According to rev-vdW-DF2, an ordered monolayer of the phosphonic acid C18H39O3P (R-PO(OH)2 → RPO3H* + ½ H2, R = octadecyl) on bare Ru(0001) (3.97 molecules per nm², 1 per cell) (remark: not checked against measurements) has a ΔE_rxn per molecule (vs uncoated surface + gas, negative if favourable) of -3.51 eV, a ΔE_rxn per unit area (vs uncoated surface + gas, negative if exothermic) of -13.9 eV/nm² and a WF of the uncoated surface of 5.37 eV.